Calculated properties

With PBEsol, harmonic, we obtain for PdH (palladium monohydride) (P6₃/mmc, #194) (element: H) a lowest optical phonon at Γ (negative if imaginary) by PBEsol of -245 cm⁻¹, a highest phonon at Γ without the LO shift by PBEsol of 862 cm⁻¹, a lowest phonon among the waves that double the cell (negative if imaginary) by PBEsol of -161 cm⁻¹ and a top of the phonon spectrum by PBEsol of 862 cm⁻¹.

With PBEsol, harmonic, we obtain for ThLiCsTe₃ (Cmcm, #63) (element: Cs) a lowest optical phonon at Γ (negative if imaginary) by PBEsol of 29 cm⁻¹, a highest phonon at Γ without the LO shift by PBEsol of 342 cm⁻¹, a lowest phonon among the waves that double the cell (negative if imaginary) by PBEsol of 17 cm⁻¹, a most imaginary phonon (negative, or 0 if there is none) by PBEsol of 0 cm⁻¹, a top of the phonon spectrum by PBEsol of 345 cm⁻¹ and a mean phonon frequency by PBEsol of 119 cm⁻¹.

Calculations on PtLa₂BaO₅ (P4/mbm, #127) (element: Ba) with PBEsol, harmonic yield a lowest optical phonon at Γ (negative if imaginary) by PBEsol of 73 cm⁻¹, a highest phonon at Γ without the LO shift by PBEsol of 693 cm⁻¹, a lowest phonon among the waves that double the cell (negative if imaginary) by PBEsol of 50 cm⁻¹, a most imaginary phonon (negative, or 0 if there is none) by PBEsol of 0 cm⁻¹, a top of the phonon spectrum by PBEsol of 694 cm⁻¹ and a mean phonon frequency by PBEsol of 256 cm⁻¹.

With PBEsol, harmonic, we obtain for Cu₃LiNa₂N₂ (C2/m, #12) a lowest optical phonon at Γ (negative if imaginary) by PBEsol of 10 cm⁻¹, a highest phonon at Γ without the LO shift by PBEsol of 782 cm⁻¹, a lowest phonon among the waves that double the cell (negative if imaginary) by PBEsol of 34 cm⁻¹, a most imaginary phonon (negative, or 0 if there is none) by PBEsol of 0 cm⁻¹, a top of the phonon spectrum by PBEsol of 808 cm⁻¹ and a mean phonon frequency by PBEsol of 277 cm⁻¹.

Calculations on SnNb₄B₂S (P6̄m2, #187) with PBEsol, harmonic yield a lowest optical phonon at Γ (negative if imaginary) by PBEsol of 91 cm⁻¹, a highest phonon at Γ without the LO shift by PBEsol of 662 cm⁻¹, a lowest phonon among the waves that double the cell (negative if imaginary) by PBEsol of 52 cm⁻¹, a most imaginary phonon (negative, or 0 if there is none) by PBEsol of 0 cm⁻¹, a top of the phonon spectrum by PBEsol of 662 cm⁻¹ and a mean phonon frequency by PBEsol of 307 cm⁻¹.

Calculations on Rh₂LiSb (Fm3̄m, #225) (element: Sb) with PBEsol, harmonic yield a lowest optical phonon at Γ (negative if imaginary) by PBEsol of 169 cm⁻¹, a highest phonon at Γ without the LO shift by PBEsol of 399 cm⁻¹, a lowest phonon among the waves that double the cell (negative if imaginary) by PBEsol of 95 cm⁻¹, a most imaginary phonon (negative, or 0 if there is none) by PBEsol of 0 cm⁻¹, a top of the phonon spectrum by PBEsol of 405 cm⁻¹ and a mean phonon frequency by PBEsol of 215 cm⁻¹.

With PBEsol, harmonic, we obtain for Cd₂Ca₃ (P4/mbm, #127) a lowest optical phonon at Γ (negative if imaginary) by PBEsol of 66 cm⁻¹, a highest phonon at Γ without the LO shift by PBEsol of 166 cm⁻¹, a lowest phonon among the waves that double the cell (negative if imaginary) by PBEsol of 21 cm⁻¹, a most imaginary phonon (negative, or 0 if there is none) by PBEsol of 0 cm⁻¹, a top of the phonon spectrum by PBEsol of 169 cm⁻¹ and a mean phonon frequency by PBEsol of 105 cm⁻¹.

With PBEsol, harmonic, we obtain for zirconium sulfocarbide MAX phase a lowest optical phonon at Γ (negative if imaginary) by PBEsol of 108 cm⁻¹, a highest phonon at Γ without the LO shift by PBEsol of 586 cm⁻¹, a lowest phonon among the waves that double the cell (negative if imaginary) by PBEsol of 66 cm⁻¹, a most imaginary phonon (negative, or 0 if there is none) by PBEsol of 0 cm⁻¹, a top of the phonon spectrum by PBEsol of 586 cm⁻¹ and a mean phonon frequency by PBEsol of 311 cm⁻¹.